DFT results

[PBEsol] Sn2Si3C4Ge in Cm, Sn_{Si}[0] defect (next to 3 C), 30 atoms/cell: mean outward NN displacement Δr around the defect = 0.220 Å, maximum change in position of a host atom = 0.221 Å
[PBE+D3(BJ)] NbW2MoS8 in Pmm2, Nb_{W}[0] defect (site 1 of 2), 24 atoms/cell: mean outward NN displacement Δr around the defect = 0.033 Å, maximum change in position of a host atom = 0.057 Å
[r2SCAN+rVV10] WMo3Se2Te6 in Pm, Se_{Te}[0] defect (site 1 of 6), 24 atoms/cell: mean outward NN displacement Δr around the defect = -0.050 Å, maximum change in position of a host atom = 0.054 Å
[PBEsol] Ga2Al2P3As in Amm2, P_{As}[0] defect, 32 atoms/cell: mean outward NN displacement Δr around the defect = -0.062 Å, maximum change in position of a host atom = 0.067 Å
[PBE+D3(BJ)] ZrSnS2Se2 in Pm, V_{Se}[0] defect (next to 2 Sn and 1 Zr), 24 atoms/cell: mean outward NN displacement Δr around the defect = 0.165 Å, maximum change in position of a host atom = 0.312 Å
[PBE] Ge3Si3N8 in Imm2, neutral Si vacancy (4-fold site), 28-atom cell: mean outward NN displacement Δr around the defect = 0.346 Å, maximum change in position of a host atom = 0.468 Å
[PBEsol] Hf3Ru3BiAs2 in P3, V_{Hf}[0] defect, 27 atoms/cell: mean outward NN displacement Δr around the defect = -0.036 Å, maximum change in position of a host atom = 0.552 Å
[r2SCAN] hexagonal sodium bismuthide in P63/mmc, V_{Na}[0] defect (11-fold site), 24 atoms/cell: mean outward NN displacement Δr around the defect = -0.112 Å, maximum change in position of a host atom = 0.337 Å